Relaxed structures from a DFT study of interstitial Cr in In4AsP3 (P-43m)

They can include metastable forms and reference structures, such as a clean host or a free molecule. Learned potentials proposed many of the starting structures, and made any amorphous part.

A periodic cell (As12CrIn48P36, charge +2, atomic moments summing to 3.3 μB), relaxed in r2SCAN+rVV10:
97
Lattice="5.9341 11.8683 5.9341 5.9341 5.9341 -11.8683 -5.9341 11.8683 -5.9341" pbc="T T T"
In 1.367 19.321 -16.282
P 0.009 14.849 -14.854
In 4.427 25.282 -13.362
In 1.496 16.261 -13.35
In 4.417 19.325 -13.219
P 2.958 8.915 -11.868
As -0.001 11.884 -11.877
P 2.993 14.835 -11.87
As 0.015 17.833 -11.888
As 5.91 23.736 -11.875
As 5.945 11.861 -11.847
As 5.954 17.784 -11.84
P 2.938 20.809 -11.831
In 4.396 10.379 -10.362
In 1.506 13.383 -10.379
In 7.432 13.41 -10.363
In -1.501 16.316 -10.39
In 7.435 25.227 -10.365
In 4.419 16.3 -10.34
In 1.498 19.316 -10.337
In 7.442 19.324 -10.34
In 4.426 22.251 -10.331
P 2.958 5.951 -8.899
P 5.9 8.942 -8.874
P 2.95 11.893 -8.892
P 8.875 11.914 -8.873
P 5.931 14.849 -8.895
P 0.018 14.87 -8.929
P 2.965 17.813 -8.896
P 8.898 17.81 -8.897
P 5.93 20.778 -8.896
P 2.968 23.76 -8.893
In -1.496 13.378 -7.561
In 1.525 10.322 -7.475
In 4.402 7.452 -7.436
In 7.433 10.382 -7.431
In 4.438 13.381 -7.444
In 1.513 16.303 -7.442
In 7.438 16.31 -7.435
In 4.427 19.317 -7.438
In 10.343 19.326 -7.444
In 1.513 22.245 -7.441
In 7.434 22.237 -7.441
In 4.429 25.264 -7.441
As 0.023 17.844 -5.961
As 11.841 17.792 -5.954
P 2.971 2.985 -5.94
P 2.956 8.913 -5.912
As -0.016 11.879 -5.928
As 5.933 11.886 -5.928
P -2.93 14.823 -5.904
P 2.986 14.857 -5.948
P 8.891 14.85 -5.926
As 5.933 17.817 -5.934
P 2.968 20.779 -5.941
In 4.432 22.236 -4.451
In 1.505 7.425 -4.429
In -1.503 10.238 -4.439
In 4.444 10.368 -4.43
Cr -1.538 13.391 -4.393
In 1.61 13.38 -4.431
In 7.441 13.387 -4.421
In 4.444 16.307 -4.427
In 10.34 16.305 -4.418
In -1.504 16.458 -4.416
In 1.514 19.339 -4.423
In 7.437 19.32 -4.431
P 0.007 2.966 -2.961
P 2.99 5.942 -2.97
P 5.935 8.918 -2.962
P -2.935 11.901 -2.99
P 2.987 11.862 -2.955
P -0.036 14.822 -2.989
P 5.934 14.845 -2.967
P 2.954 17.795 -2.985
P -0.002 20.784 -2.968
P 5.911 20.771 -2.97
P 2.954 23.731 -2.994
P 0.017 8.883 -2.946
In 1.504 4.454 -1.53
In -1.502 7.417 -1.505
In 4.421 7.474 -1.511
In 1.513 10.368 -1.508
In 4.445 13.386 -1.503
In 1.522 16.322 -1.48
In 7.44 16.302 -1.513
In 4.422 19.288 -1.516
In 1.505 22.239 -1.516
P 2.967 8.919 0.005
As 5.936 11.874 0
P 2.963 14.826 -0.002
As 5.931 17.799 -0.002
P 2.944 20.749 -0.024
In 4.427 10.38 1.51
In 7.44 13.391 1.488
In 4.426 16.3 1.507
P 2.965 17.8 2.966

A periodic cell (As12CrIn48P36, charge +1, atomic moments summing to 3.9 μB), relaxed in r2SCAN+rVV10:
97
Lattice="5.9341 11.8683 5.9341 5.9341 5.9341 -11.8683 -5.9341 11.8683 -5.9341" pbc="T T T"
In 1.397 19.317 -16.291
In 4.425 13.365 -13.371
In 1.492 16.278 -13.363
In 4.428 25.264 -13.362
In 4.423 19.319 -13.264
P 2.963 8.906 -11.867
As 0.001 11.876 -11.873
P 2.976 14.839 -11.87
As 0.006 17.811 -11.872
As 5.926 23.736 -11.871
As 5.952 17.789 -11.844
P 2.946 20.794 -11.838
In 4.414 10.372 -10.368
In 1.51 13.378 -10.374
In 7.431 13.394 -10.364
In -1.508 16.306 -10.373
In 4.421 16.296 -10.35
In 7.435 25.234 -10.359
In 1.498 19.309 -10.345
In 7.446 19.319 -10.347
In 4.429 22.244 -10.343
P 2.961 5.941 -8.897
P 5.905 8.925 -8.879
P 2.967 11.881 -8.902
P 8.88 11.9 -8.879
P 5.933 14.844 -8.897
P 0.013 14.853 -8.921
P 2.967 17.807 -8.898
P 8.9 17.804 -8.898
P 5.934 20.775 -8.897
P 2.965 23.747 -8.895
P 5.934 26.707 -8.909
In 1.535 10.333 -7.473
In -1.503 13.377 -7.52
In 4.413 7.438 -7.431
In 7.435 10.37 -7.434
In 4.436 13.377 -7.444
In 1.51 16.299 -7.443
In 7.44 16.303 -7.437
In 4.429 19.314 -7.439
In 10.349 19.318 -7.443
In 1.51 22.238 -7.438
In 7.44 22.235 -7.441
In 4.427 25.252 -7.441
As 0.018 17.83 -5.951
As 11.845 17.788 -5.951
P 2.97 2.974 -5.935
P 2.964 8.904 -5.922
As 0.012 11.859 -5.945
As 5.933 11.876 -5.929
P -2.965 14.837 -5.928
P 8.894 14.843 -5.928
P 2.984 14.851 -5.944
As 5.935 17.809 -5.936
P 2.97 20.776 -5.938
In 1.506 7.431 -4.429
In -1.505 10.283 -4.431
In 4.436 10.362 -4.428
Cr -1.529 13.41 -4.398
In 1.588 13.376 -4.428
In 7.44 13.381 -4.422
In 4.439 16.305 -4.424
In 10.348 16.297 -4.419
In -1.51 16.409 -4.421
In 1.514 19.328 -4.424
In 7.44 19.311 -4.429
In 4.433 22.233 -4.44
P -2.966 5.934 -2.968
P 2.975 5.937 -2.966
P 0.012 8.884 -2.953
P 5.935 8.91 -2.961
P -2.964 11.877 -2.969
P 2.986 11.86 -2.952
P -0.002 14.838 -2.965
P 5.934 14.84 -2.964
P 2.966 17.805 -2.975
P -0.002 20.776 -2.966
P 5.927 20.77 -2.971
P 2.958 23.729 -2.984
In 1.491 4.445 -1.527
In 4.421 7.458 -1.51
In 1.509 10.362 -1.507
In 4.438 13.382 -1.499
In 1.529 16.317 -1.487
In 7.44 16.299 -1.506
In 4.431 19.301 -1.511
In 1.508 22.231 -1.511
As 0.005 5.934 0.006
P 2.966 8.908 0.003
As 5.936 11.87 0.003
P 2.968 14.832 0.003
As 5.931 17.8 0.001
P 2.954 20.752 -0.013
In 4.426 10.37 1.509
In 7.439 13.384 1.498
In 4.427 16.297 1.509
P 5.934 14.831 2.968

A periodic cell (As6CrIn24P18, charge +3, net moment 3 μB), relaxed in HSE06:
49
Lattice="-5.9341 -5.9341 5.9341 -5.9341 5.9341 5.9341 -5.9341 0 -11.8683" pbc="T T T"
P -8.904 -0.015 -8.889
In -7.494 1.519 -7.435
As -11.868 -0.015 -5.888
As -5.926 0.067 -5.95
P -8.937 2.977 -5.942
P -8.846 -3.04 -5.836
In -10.583 -4.389 -4.417
In -7.455 -1.332 -4.415
In -10.373 1.526 -4.436
P -2.983 -0.013 -2.99
P -11.857 3.016 -3.005
P -11.938 -2.904 -2.909
P -8.927 0.067 -2.933
In -13.383 1.535 -1.65
In -10.323 -1.505 -1.535
In -7.418 1.523 -1.487
In -10.416 4.425 -1.466
In -4.363 -1.459 -1.445
In -7.462 -4.39 -1.31
As -5.957 -0.02 0.002
As -0.051 -0.011 -0.025
As -11.889 0.057 0.032
P -8.865 3.02 -0.026
P -8.948 -2.907 0.069
In -10.375 -4.412 1.545
In -13.384 -1.615 1.514
In -1.549 -1.498 1.487
Cr -13.395 1.493 1.526
In -10.192 1.535 1.522
In -4.438 1.496 1.512
In -7.417 4.427 1.54
In -7.423 -1.494 1.555
P -14.814 0.087 2.933
P -11.961 2.891 2.9
P -11.86 -2.956 2.998
P -5.946 -3.001 2.991
P -8.873 0.001 3.008
P -5.924 2.959 2.977
In -7.497 -4.423 4.434
In -10.359 -1.491 4.441
In -4.506 -1.458 4.381
In -7.4 1.506 4.443
P -8.931 -2.97 5.942
P -8.907 2.931 5.927
As -11.858 -0.011 5.964
In -7.493 -1.501 7.433
In -10.374 1.519 7.448
P -8.932 0.003 8.893
In -10.378 -1.492 10.357

A periodic cell (As6CrIn24P18, charge +2, net moment 4 μB), relaxed in HSE06:
49
Lattice="-5.9341 -5.9341 5.9341 -5.9341 5.9341 5.9341 -5.9341 0 -11.8683" pbc="T T T"
In -7.492 1.487 -7.465
As -5.928 0.028 -5.978
P -8.928 2.951 -5.964
P -8.889 -3.026 -5.928
In -7.456 -1.397 -4.451
In -10.37 1.491 -4.466
In -10.555 -4.435 -4.433
P -11.937 -2.944 -2.955
P -8.922 0.023 -2.967
P -2.996 -0.043 -2.993
P -11.858 2.984 -3.034
P -5.932 2.95 -2.975
In -13.364 1.493 -1.654
In -10.345 -1.536 -1.559
In -4.406 -1.531 -1.487
In -7.421 1.492 -1.518
In -10.406 4.39 -1.499
In -7.479 -4.442 -1.361
P -8.943 -2.941 0.028
As -11.867 0.015 -0.021
As -5.944 -0.035 -0.022
P -8.865 2.987 -0.046
In -10.371 -4.444 1.514
In -13.378 -1.604 1.479
In -7.432 -1.511 1.513
In -1.548 -1.517 1.471
Cr -13.424 1.532 1.52
In -10.233 1.496 1.472
In -4.444 1.477 1.49
In -7.429 4.412 1.516
P -14.831 0.039 2.923
P -11.899 2.91 2.924
P -5.966 -3.02 2.95
P -8.883 -0.018 2.972
P -2.988 -0.041 2.957
P -5.931 2.942 2.953
In -7.498 -4.448 4.405
In -10.365 -1.517 4.405
In -4.495 -1.528 4.371
In -7.415 1.486 4.418
In -4.439 4.415 4.401
P -8.934 -2.991 5.915
As -11.857 -0.035 5.938
As -5.936 -0.038 5.933
P -8.902 2.919 5.915
As -5.983 5.9 5.882
In -7.489 -1.519 7.399
In -10.374 1.498 7.425
P -8.929 -0.021 8.867

A periodic cell (As6CrIn24P18, charge +1, net moment 5 μB), relaxed in HSE06 with forces of up to 0.14 eV/Å left:
49
Lattice="-5.9341 -5.9341 5.9341 -5.9341 5.9341 5.9341 -5.9341 0 -11.8683" pbc="T T T"
In -7.475 1.49 -7.467
As -5.926 0.012 -5.981
P -8.93 2.942 -5.963
P -8.914 -2.982 -5.944
In -10.387 1.493 -4.455
In -10.487 -4.439 -4.447
In -7.452 -1.412 -4.449
P -11.916 -2.962 -2.973
P -8.927 0.018 -2.97
P -2.981 -0.02 -2.991
P -5.937 2.943 -2.973
P -11.877 2.968 -3.008
In -10.345 -1.549 -1.558
In -13.383 1.493 -1.597
In -4.415 -1.513 -1.507
In -7.44 1.494 -1.512
In -10.38 4.393 -1.52
In -7.455 -4.437 -1.421
P -8.926 -2.962 0.013
As -11.864 -0.024 -0.029
As -5.947 -0.026 -0.017
P -8.893 2.966 -0.025
In -10.373 -4.444 1.502
In -13.385 -1.593 1.482
In -7.44 -1.516 1.506
Cr -13.416 1.533 1.516
In -10.294 1.49 1.492
In -4.445 1.486 1.489
In -7.445 4.41 1.505
P -14.848 -0.001 2.941
P -2.983 -0.022 2.945
P -5.943 2.945 2.95
P -11.887 2.953 2.945
P -5.952 -2.998 2.951
P -8.896 -0.021 2.967
In -7.471 -4.44 4.406
In -10.368 -1.524 4.408
In -4.459 -1.514 4.387
In -7.436 1.492 4.416
In -4.441 4.41 4.401
P -8.925 -2.99 5.916
As -11.865 -0.035 5.933
As -5.946 -0.028 5.922
P -8.913 2.933 5.915
As -5.972 5.899 5.892
In -7.475 -1.519 7.408
In -10.377 1.495 7.427
In -7.474 4.412 7.413
P -8.925 -0.023 8.873

A periodic cell (As6CrIn24P18, net moment 4 μB), relaxed in HSE06 with forces of up to 0.13 eV/Å left:
49
Lattice="-5.9341 -5.9341 5.9341 -5.9341 5.9341 5.9341 -5.9341 0 -11.8683" pbc="T T T"
In -7.465 1.496 -7.442
P -8.892 -2.962 -5.952
P -8.929 2.958 -5.975
As -11.873 -5.903 -5.912
As -11.862 0.002 -5.911
As -5.936 0.01 -5.933
In -10.434 -4.356 -4.369
In -7.478 -1.429 -4.384
In -10.367 1.55 -4.424
P -2.964 -0.004 -2.962
P -11.879 2.992 -2.98
P -11.936 -2.922 -2.939
P -8.926 0.065 -2.94
In -13.376 1.508 -1.573
In -7.522 -4.324 -1.451
In -10.345 -1.517 -1.525
In -4.397 -1.494 -1.476
In -7.437 1.545 -1.498
In -10.373 4.401 -1.494
As -11.887 -0.016 0.026
As -5.952 -0.002 0.001
P -8.881 2.993 0.007
P -8.936 -2.91 0.077
In -10.365 -4.432 1.531
In -13.415 -1.635 1.536
In -1.523 -1.491 1.498
In -10.287 1.522 1.514
In -4.443 1.503 1.509
In -7.424 4.448 1.519
In -7.427 -1.489 1.556
Cr -13.448 1.547 1.598
P -11.838 -2.973 2.987
P -5.941 -2.981 2.985
P -14.845 -0.026 2.962
P -8.888 0.009 2.997
P -2.978 -0.005 2.959
P -11.837 2.986 2.965
P -5.936 2.972 2.974
In -7.462 -4.427 4.44
In -10.375 -1.474 4.441
In -4.449 -1.492 4.415
In -7.429 1.51 4.447
P -8.929 -2.962 5.934
As -11.91 0.04 5.91
P -8.902 2.953 5.949
In -7.483 -1.491 7.428
In -10.389 1.504 7.437
P -8.93 0.004 8.891
In -10.384 -1.477 10.365

A periodic cell (As6CrIn24P18, charge +4), relaxed in HSE06:
49
Lattice="-5.9341 -5.9341 5.9341 -5.9341 5.9341 5.9341 -5.9341 0 -11.8683" pbc="T T T"
In -7.502 1.506 -7.44
As -5.911 0.074 -5.959
P -8.95 2.96 -5.954
As -11.874 -0.028 -5.891
P -8.775 -3.084 -5.781
In -10.59 -4.391 -4.387
In -7.47 -1.3 -4.416
In -10.378 1.511 -4.447
P -2.971 -0.007 -2.985
P -11.85 3.024 -3.031
P -11.967 -2.895 -2.908
P -8.949 0.075 -2.906
In -13.361 1.523 -1.688
In -10.311 -1.56 -1.553
In -7.404 1.514 -1.485
In -4.326 -1.425 -1.411
In -10.448 4.345 -1.414
In -7.467 -4.388 -1.294
As -5.955 -0.022 0.01
As -0.041 0.005 -0.024
P -8.838 3.011 -0.015
P -8.955 -2.905 0.086
As -11.975 0.123 0.108
In -13.389 -1.676 1.505
In -1.55 -1.486 1.471
Cr -13.397 1.511 1.517
In -10.173 1.521 1.519
In -4.44 1.507 1.514
In -10.37 -4.419 1.56
In -7.424 -1.487 1.559
In -7.405 4.438 1.551
P -12.023 2.844 2.835
P -14.728 0.153 2.853
P -11.854 -2.962 3.004
P -5.951 -3.005 2.98
P -8.869 0.001 3.017
P -2.968 -0.017 2.968
P -5.919 2.969 2.98
In -4.536 -1.436 4.338
In -7.494 -4.409 4.441
In -10.363 -1.482 4.44
In -7.39 1.513 4.438
P -8.942 -2.967 5.936
P -8.899 2.927 5.925
As -11.855 -0.004 5.967
In -7.516 -1.496 7.42
In -10.372 1.531 7.444
P -8.942 0.009 8.889
In -10.378 -1.484 10.362

A periodic cell (As6CrIn24P18, charge -2, net moment 4 μB), relaxed in HSE06:
49
Lattice="-5.9341 -5.9341 5.9341 -5.9341 5.9341 5.9341 -5.9341 0 -11.8683" pbc="T T T"
In -7.276 1.497 -7.58
P -9.011 -3.042 -6.12
P -8.789 2.942 -6.073
As -5.894 -0.117 -6.044
In -7.56 -1.545 -4.688
In -10.354 1.543 -4.6
In -13.185 -1.64 -4.464
In -10.338 -4.473 -4.437
In -4.434 1.327 -4.426
P -8.92 0.058 -3.229
P -11.902 2.891 -3.081
P -2.941 -0.174 -3.017
P -11.611 -2.894 -2.903
P -6.971 -2.425 -2.421
Cr -9.374 -1.981 -1.965
In -4.527 -1.733 -1.687
In -7.379 1.375 -1.688
In -13.365 1.438 -1.589
In -10.359 4.229 -1.549
In -9.98 -0.14 -0.094
As -5.855 -0.071 -0.085
P -8.875 2.755 -0.091
P -8.887 -3.274 0.041
As -12.322 0.761 0.703
In -7.356 -1.717 1.336
In -13.306 -1.545 1.442
In -4.408 1.469 1.421
In -7.424 4.313 1.359
In -10.337 2.119 2.138
P -8.849 -0.127 2.746
P -5.861 -3.096 2.876
P -11.793 -3.023 2.889
P -14.91 -0.211 2.911
P -2.913 -0.007 2.882
P -5.915 2.914 2.894
In -7.396 -4.557 4.331
In -10.193 -1.619 4.302
In -4.446 -1.517 4.29
In -7.474 1.414 4.28
In -4.378 4.365 4.338
In -13.43 1.22 4.396
As -11.739 -0.165 5.823
As -5.934 -0.023 5.813
P -8.909 2.875 5.84
P -8.781 -3.06 5.877
As -5.879 5.851 5.876
In -7.464 4.369 7.338
In -10.28 1.377 7.366
P -8.804 -0.135 8.805

A periodic cell (As6CrIn24P18, charge -4, net moment 2 μB), relaxed in HSE06 with forces of up to 0.20 eV/Å left:
49
Lattice="-5.9341 -5.9341 5.9341 -5.9341 5.9341 5.9341 -5.9341 0 -11.8683" pbc="T T T"
In -7.481 -1.512 -10.29
In -7.523 1.581 -7.539
In -10.365 -1.595 -7.37
As -5.891 0.165 -6.098
P -8.912 -3.14 -5.968
P -8.932 2.987 -5.957
As -11.836 -0.013 -5.877
In -7.539 -1.167 -4.584
In -10.498 -4.55 -4.441
In -10.406 1.631 -4.371
In -4.42 1.443 -4.315
Cr -7.796 -3.739 -3.736
P -11.96 -2.975 -3.07
P -14.829 -0.016 -2.922
P -8.904 0.264 -2.918
P -11.905 3.018 -2.879
P -3.16 -0.132 -2.751
In -9.617 -2.159 -2.133
In -7.42 1.702 -1.48
In -10.284 4.488 -1.545
In -13.261 1.371 -1.411
In -4.78 -1.906 -1.298
In -7.054 -3.889 -1.152
As -11.621 -0.324 -0.303
As -6.024 0.054 0.023
P -8.918 3.028 0.023
P -8.977 -2.869 0.301
In -10.384 1.338 1.307
In -13.316 -1.436 1.371
In -4.491 1.522 1.5
In -7.582 4.447 1.649
In -7.467 -1.423 1.659
P -11.61 3.257 2.339
P -11.865 -2.907 2.925
P -14.777 -0.006 2.88
P -5.948 -2.998 3.003
P -3.07 -0.025 2.983
P -5.98 2.958 2.997
P -8.958 0.065 3.079
In -7.545 -4.464 4.378
In -4.452 4.42 4.416
In -10.428 -1.498 4.461
In -7.432 1.5 4.509
P -8.95 -2.98 5.914
As -6.049 5.874 5.876
As -11.952 -0.072 6.029
P -8.872 2.894 6.061
In -7.521 -1.505 7.416
In -10.392 1.421 7.484

A periodic cell (As6CrIn24P18, charge -4, net moment 4 μB), relaxed in HSE06:
49
Lattice="-5.9341 -5.9341 5.9341 -5.9341 5.9341 5.9341 -5.9341 0 -11.8683" pbc="T T T"
In -7.428 -1.488 -10.348
In -7.512 1.588 -7.624
In -10.351 -1.571 -7.38
As -5.846 0.24 -6.155
P -8.922 2.961 -6.025
P -8.807 -3.027 -5.925
As -11.845 -0.003 -5.887
In -7.425 -1.169 -4.669
In -10.461 -4.461 -4.461
In -10.364 1.615 -4.406
In -4.426 1.429 -4.251
P -5.602 -2.509 -3.604
P -11.955 -2.918 -3.087
P -8.879 0.143 -3.021
P -14.836 0.025 -2.909
P -11.87 3.024 -2.92
P -3.223 -0.171 -2.694
In -9.538 -2.282 -2.101
In -7.447 1.632 -1.553
In -10.266 4.488 -1.543
In -13.235 1.407 -1.441
In -5.049 -2.112 -1.12
In -7.084 -4.046 -0.912
As -11.585 -0.291 -0.343
As -0.081 0.015 -0.09
As -6.039 0.074 0.024
P -8.901 2.974 -0.016
P -8.994 -2.888 0.39
In -13.295 -1.458 1.28
In -10.481 1.41 1.311
In -4.488 1.543 1.479
In -7.522 -1.345 1.677
In -7.662 4.398 1.704
Cr -13.575 1.979 2.394
P -14.832 -0.088 2.746
P -11.905 -2.892 2.917
P -3.045 -0.03 2.936
P -5.976 -2.935 3.016
P -5.992 2.943 3.011
P -9.039 0.142 3.084
In -7.575 -4.463 4.321
In -4.464 4.431 4.405
In -10.479 -1.469 4.459
In -7.45 1.513 4.523
P -8.952 -2.952 5.886
P -8.87 2.934 6.042
As -11.909 -0.174 6.207
In -7.54 -1.477 7.41
In -10.394 1.502 7.503

A periodic cell (As6CrIn24P18, charge +6), relaxed in HSE06 with forces of up to 0.14 eV/Å left:
49
Lattice="-5.9341 -5.9341 5.9341 -5.9341 5.9341 5.9341 -5.9341 0 -11.8683" pbc="T T T"
In -7.526 1.505 -7.439
As -5.917 0.09 -5.961
P -8.96 2.973 -5.96
As -11.887 -0.022 -5.882
P -8.723 -3.144 -5.732
In -10.371 1.502 -4.466
In -10.628 -4.381 -4.41
In -7.459 -1.279 -4.408
In -4.441 1.503 -4.351
P -2.948 0.006 -2.987
P -11.845 2.999 -3.032
P -11.985 -2.903 -2.908
P -8.95 0.081 -2.913
In -13.419 1.536 -1.741
In -10.239 -1.646 -1.647
In -7.394 1.5 -1.486
In -4.206 -1.325 -1.297
In -10.556 4.224 -1.297
In -7.46 -4.375 -1.25
As -5.963 -0.019 0.024
As -0.039 -0.007 -0.035
P -8.814 3.005 -0.005
P -8.981 -2.909 0.094
As -12.027 0.173 0.156
In -13.39 -1.733 1.521
In -7.436 -1.492 1.549
In -1.535 -1.483 1.488
Cr -13.372 1.489 1.503
In -10.117 1.531 1.549
In -4.44 1.531 1.503
In -7.39 4.447 1.564
P -14.655 0.214 2.786
P -12.069 2.79 2.789
P -2.961 0.002 2.944
P -11.843 -2.963 3.023
P -5.968 -3.01 2.958
P -8.863 -0.009 3.031
P -5.92 2.967 2.98
In -4.649 -1.319 4.215
In -7.487 -4.389 4.446
In -10.352 -1.484 4.444
In -7.388 1.527 4.44
In -4.457 4.444 4.418
P -8.941 -2.961 5.929
As -11.84 -0.012 5.96
P -8.871 2.921 5.952
In -7.523 -1.498 7.409
In -10.377 1.543 7.437
P -8.968 -0.011 8.877

A periodic cell (As6CrIn24P18, charge +6), relaxed in HSE06:
49
Lattice="-5.9341 -5.9341 5.9341 -5.9341 5.9341 5.9341 -5.9341 0 -11.8683" pbc="T T T"
P -8.883 -0.008 -8.893
In -7.482 1.515 -7.43
As -5.903 0.076 -5.961
As -11.87 -0.016 -5.902
P -8.948 2.942 -5.949
P -8.812 -3.04 -5.805
In -10.568 -4.377 -4.393
In -7.449 -1.299 -4.421
In -10.371 1.517 -4.418
P -2.963 -0.002 -2.989
P -11.861 3.013 -3.026
P -11.967 -2.899 -2.922
P -8.942 0.056 -2.918
P -5.931 2.939 -2.936
In -13.407 1.557 -1.674
In -10.305 -1.561 -1.57
In -16.291 -1.49 -1.475
In -7.423 1.505 -1.489
In -4.344 -1.43 -1.438
In -10.459 4.341 -1.408
In -7.483 -4.37 -1.301
As -5.948 -0.013 0.01
As -0.042 0.001 -0.026
P -8.833 3.01 -0.015
P -8.948 -2.895 0.093
As -11.964 0.079 0.07
In -13.391 -1.684 1.521
In -1.549 -1.488 1.483
Cr -13.382 1.484 1.518
In -10.193 1.544 1.514
In -4.426 1.5 1.53
In -10.37 -4.415 1.552
In -7.417 -1.491 1.573
In -7.423 4.434 1.555
P -14.754 0.103 2.888
P -11.994 2.882 2.88
P -5.933 -2.99 2.987
P -8.877 0.006 3.001
P -5.907 2.972 2.98
In -7.487 -4.403 4.432
In -10.392 -1.498 4.406
In -4.502 -1.438 4.357
In -7.419 1.51 4.447
P -8.938 -2.958 5.914
P -8.899 2.945 5.923
As -11.847 -0.02 5.959
In -7.522 -1.5 7.431
In -10.383 1.542 7.437
P -8.947 0.005 8.878

A periodic cell (As6CrIn24P18, charge -3, net moment 1 μB), relaxed in HSE06 with forces of up to 0.15 eV/Å left:
49
Lattice="-5.9341 -5.9341 5.9341 -5.9341 5.9341 5.9341 -5.9341 0 -11.8683" pbc="T T T"
In -7.489 -1.501 -10.299
In -7.513 1.579 -7.498
In -10.365 -1.568 -7.376
As -5.918 0.127 -6.056
P -8.916 -3.1 -5.951
As -11.856 -0.007 -5.887
P -8.926 2.999 -5.927
In -10.518 -4.546 -4.46
In -7.537 -1.202 -4.531
In -10.427 1.617 -4.386
In -4.459 1.465 -4.327
Cr -7.834 -3.783 -3.722
P -11.954 -2.98 -3.057
P -14.827 -0.004 -2.904
P -8.951 0.215 -2.92
P -11.915 3.021 -2.891
P -3.131 -0.093 -2.799
In -9.644 -2.178 -2.118
In -7.427 1.637 -1.489
In -10.309 4.492 -1.539
In -4.684 -1.798 -1.366
In -13.261 1.399 -1.404
In -7.071 -3.992 -1.187
As -11.628 -0.292 -0.282
As -6.006 0.03 0.019
P -8.898 3.023 -0.007
P -8.945 -2.919 0.262
In -10.355 1.357 1.306
In -13.318 -1.397 1.395
In -4.485 1.524 1.499
In -7.461 -1.441 1.632
In -7.564 4.458 1.61
P -11.644 3.182 2.437
P -11.897 -2.909 2.944
P -14.803 0.023 2.901
P -5.947 -2.988 3.005
P -3.055 -0.002 2.99
P -5.985 2.965 2.982
P -8.94 0.051 3.051
In -7.531 -4.452 4.393
In -10.409 -1.502 4.443
In -4.448 4.406 4.415
In -7.44 1.51 4.491
P -8.94 -2.97 5.923
As -6.046 5.863 5.865
As -11.895 -0.065 6.031
P -8.889 2.914 6.035
In -7.514 -1.492 7.433
In -10.374 1.447 7.501

A periodic cell (As6CrIn24P18, charge -3, net moment 3 μB), relaxed in HSE06 with forces of up to 0.13 eV/Å left:
49
Lattice="-5.9341 -5.9341 5.9341 -5.9341 5.9341 5.9341 -5.9341 0 -11.8683" pbc="T T T"
In -7.453 -1.512 -10.312
In -7.516 1.572 -7.578
In -10.365 -1.572 -7.364
As -5.844 0.208 -6.133
P -8.924 2.958 -5.992
P -8.842 -3.057 -5.908
As -11.855 0.004 -5.885
In -7.451 -1.18 -4.667
In -10.517 -4.53 -4.451
In -10.376 1.61 -4.395
In -4.415 1.459 -4.295
Cr -7.74 -3.899 -3.657
P -5.706 -2.617 -3.528
P -11.965 -2.954 -3.075
P -8.88 0.139 -3.011
P -14.834 0.012 -2.909
P -11.876 3.01 -2.905
P -3.168 -0.143 -2.752
In -9.59 -2.251 -2.118
In -7.444 1.624 -1.542
In -10.269 4.479 -1.545
In -13.25 1.403 -1.428
In -4.76 -1.836 -1.271
In -7.065 -3.957 -1.087
As -11.614 -0.304 -0.321
As -6.046 0.06 0.047
P -8.909 2.978 -0.001
P -8.946 -2.868 0.345
In -13.307 -1.462 1.321
In -10.458 1.388 1.298
In -4.491 1.521 1.506
In -7.509 -1.366 1.704
In -7.596 4.404 1.656
P -14.817 -0.065 2.798
P -11.887 -2.906 2.929
P -5.979 -2.962 3.037
P -3.048 -0.037 2.966
P -5.982 2.951 3.011
P -9.029 0.131 3.082
In -7.568 -4.453 4.386
In -4.445 4.418 4.41
In -10.466 -1.468 4.47
In -7.455 1.515 4.511
As -6.038 5.89 5.849
P -8.968 -2.953 5.921
As -11.937 -0.084 6.118
P -8.888 2.909 6.065
In -7.523 -1.48 7.418
In -10.404 1.468 7.525

A periodic cell (As6CrIn24P18, charge -1, net moment 3 μB), relaxed in HSE06 with forces of up to 0.15 eV/Å left:
49
Lattice="-5.9341 -5.9341 5.9341 -5.9341 5.9341 5.9341 -5.9341 0 -11.8683" pbc="T T T"
In -7.468 1.506 -7.459
As -5.925 0.027 -5.951
P -8.931 2.951 -5.973
P -8.884 -2.955 -5.933
As -11.866 -0.005 -5.92
In -10.433 -4.381 -4.371
In -7.448 -1.399 -4.396
In -10.371 1.536 -4.426
P -5.902 -2.937 -2.971
P -2.961 0.004 -2.956
P -11.876 2.977 -2.97
P -5.915 2.951 -2.953
P -11.922 -2.921 -2.945
P -8.914 0.059 -2.949
In -13.399 1.505 -1.57
In -7.534 -4.34 -1.457
In -10.331 -1.511 -1.531
In -4.396 -1.503 -1.483
In -7.433 1.526 -1.49
In -10.374 4.406 -1.495
As -11.878 -0.008 0.011
As -5.936 0 0.012
P -8.892 2.982 -0.001
P -8.929 -2.906 0.079
In -10.354 -4.435 1.535
In -13.401 -1.621 1.514
In -1.518 -1.504 1.516
In -10.291 1.516 1.525
In -4.431 1.532 1.518
In -7.45 4.446 1.509
In -7.432 -1.486 1.559
Cr -13.467 1.556 1.631
P -5.934 -2.969 2.987
P -14.85 -0.067 2.954
P -8.892 0.011 3.005
P -2.978 0 2.958
P -5.955 2.977 2.965
In -7.463 -4.4 4.435
In -10.389 -1.48 4.431
In -4.426 -1.507 4.423
In -7.435 1.527 4.449
In -4.455 4.437 4.43
P -8.929 -2.949 5.932
As -11.913 0.041 5.916
As -5.952 -5.91 5.951
P -8.9 2.957 5.958
In -7.481 -1.497 7.44
In -10.389 1.519 7.443
P -8.942 -0.001 8.894
